DFT results

Crystal	System	Functional	Remark	Initial-state In 1s binding-energy shift (relative to its element's mean in the defect-free film) [eV]	Initial-state In 1s binding-energy shift (relative to the same atom without the defect) [eV]
amorphous InGaZnO_x (In/Ga/Zn molar ratio 2/3/1)	In atom (bonded to 6 O; 3.30 Å from the defect) at an O vacancy with one H 5.5 Å away (charge +1; as H on metal; the missing O was bonded to 1 In and 2 Ga; the metals nearest to the vacant site are Ga at 1.8 Å, Ga at 2.1 Å, In at 2.3 Å, Ga at 2.8 Å and Ga at 3.3 Å)	r2SCAN	not checked against measurements; a learned potential made the glass; without the cell's charged background, about 0.2 eV higher per unit of positive charge; with the core hole its sign may differ	0.11	0.07
amorphous InGaZnO4 (cooled at 3 K/ps)	In atom (bonded to 6 O; 3.79 Å from the defect) at an O vacancy holding one H (charge -1; as H on metal; the missing O was bonded to 3 Ga; nearest metals Ga at 1.7 Å, Ga at 2.0 Å, Ga at 2.2 Å, Ga at 3.0 Å and Zn at 3.3 Å)	r2SCAN	not checked against measurements; a learned potential made the glass; metals trap two of the electrons, and in HSE06 such forms are almost never as stable as charge +1; without the cell's charged background, about 0.2 eV higher per unit of positive charge; with the core hole its sign may differ	-0.60	-0.20
indium zinc oxide (amorphous, 2 In per 1 Zn)	In atom (bonded to 5 O; 3.31 Å from the defect) at interstitial H (charge +1; as a hydroxyl; nearest metals Zn at 2.4 Å, Zn at 2.5 Å, Zn at 2.5 Å, In at 2.8 Å and Zn at 2.9 Å)	r2SCAN	not checked against measurements; a learned potential made the glass; without the cell's charged background, about 0.2 eV higher per unit of positive charge; with the core hole its sign may differ	-0.02	0.01
indium gallium oxide (amorphous, 2 In per 1 Ga)	In atom (bonded to 5 O; 3.74 Å from the defect) at an O vacancy (charge +2; the missing O was bonded to 4 In; nearest metals In at 2.2 Å, In at 2.3 Å, In at 2.3 Å, In at 2.5 Å and In at 3.6 Å)	r2SCAN	not checked against measurements; a learned potential made the glass; without the cell's charged background, about 0.2 eV higher per unit of positive charge; with the core hole its sign may differ	0.35	0.25
indium gallium oxide (amorphous, 1 In per 1 Ga)	In atom (neighbours O at 2.04, 2.10, 2.10, 2.21, 2.30 and 2.32 Å; nearest metal Ga at 2.85 Å; 3.93 Å from the defect) at an O vacancy (charge +2; the missing O was bonded to 1 In and 2 Ga; nearest metals Ga at 1.7 Å, Ga at 1.8 Å, In at 2.1 Å, Ga at 2.9 Å and Ga at 3.2 Å)	r2SCAN	not checked against measurements; a learned potential made the glass; includes a lasting rearrangement of the glass; without the cell's charged background, about 0.2 eV higher per unit of positive charge; with the core hole its sign may differ	-0.12	-0.24
indium gallium oxide (amorphous, 1 In per 5 Ga)	In atom (bonded to 5 O and 1 H; to 5 O without the defect; 2.17 Å from the defect) at an O vacancy with one H 3.0 Å away (charge -1; as H on metal; the missing O was bonded to 3 Ga; the metals nearest to the vacant site are Ga at 1.4 Å, Ga at 1.7 Å, Ga at 2.2 Å, Ga at 3.5 Å and Ga at 3.5 Å)	r2SCAN	not checked against measurements; a learned potential made the glass; metals trap two of the electrons, and in HSE06 such forms are almost never as stable as charge +1; includes a lasting rearrangement of the glass; without the cell's charged background, about 0.2 eV higher per unit of positive charge; with the core hole its sign may differ	0.34	-0.07
amorphous InGaZnO_x (In/Ga/Zn molar ratio 2/1/1)	In atom (bonded to 6 O; 3.60 Å from the defect) at an O vacancy holding one H (charge +1; as H on metal; the missing O was bonded to 1 In, 2 Ga and 1 Zn; nearest metals Ga at 1.8 Å, Zn at 1.8 Å, In at 2.2 Å, Ga at 2.9 Å and In at 3.7 Å)	r2SCAN	not checked against measurements; a learned potential made the glass; without the cell's charged background, about 0.2 eV higher per unit of positive charge; with the core hole its sign may differ	-0.11	-0.29
indium zinc oxide (amorphous, 1 In per 2 Zn)	In atom (bonded to 6 O; 3.69 Å from the defect) at an O vacancy holding two H (charge 0; as two H on metals; the missing O was bonded to 2 In and 2 Zn; nearest metals In at 2.1 Å, Zn at 2.2 Å, Zn at 2.4 Å, In at 2.8 Å and Zn at 3.0 Å)	r2SCAN	not checked against measurements; a learned potential made the glass; includes a lasting rearrangement of the glass; with the core hole its sign may differ	0.01	0.07
amorphous InGaZnO_x (In/Ga/Zn molar ratio 5/1/6)	In atom (bonded to 6 O; 3.80 Å from the defect) at an O vacancy holding one H (charge -1; as H on metal; the missing O was bonded to 3 In and 1 Zn; nearest metals Zn at 1.7 Å, In at 1.9 Å, In at 2.7 Å, Zn at 3.1 Å and In at 3.2 Å)	r2SCAN	not checked against measurements; a learned potential made the glass; metals trap two of the electrons, and in HSE06 such forms are almost never as stable as charge +1; without the cell's charged background, about 0.2 eV higher per unit of positive charge; with the core hole its sign may differ	-0.58	-0.14
indium gallium oxide (amorphous, 3 In per 1 Ga)	In atom (bonded to 6 O; 2.93 Å from the defect) at interstitial H (charge -1; as a hydroxyl; nearest metals In at 2.3 Å, In at 2.4 Å, In at 2.7 Å, In at 2.9 Å and In at 2.9 Å)	r2SCAN	not checked against measurements; a learned potential made the glass; metals trap two of the electrons, and in HSE06 such forms are almost never as stable as charge +1; without the cell's charged background, about 0.2 eV higher per unit of positive charge; with the core hole its sign may differ	-0.10	-0.03
amorphous InGaZnO_x (In/Ga/Zn molar ratio 4/1/1)	In atom (with a share of the trapped electrons; neighbours O at 2.13, 2.21, 2.28 and 2.31 Å; nearest metal Ga at 2.60 Å; 1.92 Å from the defect) at an O vacancy with one H 3.2 Å away (charge -1; as H on metal; the missing O was bonded to 2 In, 1 Ga and 1 Zn; the metals nearest to the vacant site are Ga at 1.5 Å, In at 1.9 Å, In at 2.1 Å, Ga at 3.7 Å and In at 3.8 Å)	r2SCAN	not checked against measurements; a learned potential made the glass; it may ionize in a larger cell; metals trap two of the electrons, and in HSE06 such forms are almost never as stable as charge +1; includes a lasting rearrangement of the glass; without the cell's charged background, about 0.2 eV higher per unit of positive charge; with the core hole its sign may differ	0.35	0.26
indium zinc oxide (amorphous, 5 In per 1 Zn)	In atom (neighbours O at 2.14, 2.19, 2.23, 2.27 and 2.50 Å; H at 1.79 Å; nearest metal In at 3.30 Å; 1.79 Å from the defect) at interstitial H (charge -1; as H on metal; nearest metals In at 1.8 Å, In at 2.2 Å, In at 2.8 Å, In at 3.0 Å and In at 3.3 Å)	r2SCAN	not checked against measurements; a learned potential made the glass; the structure isn't a minimum in HSE06; usually not the lowest form at this charge; without the cell's charged background, about 0.2 eV higher per unit of positive charge; with the core hole its sign may differ	0.14	-0.25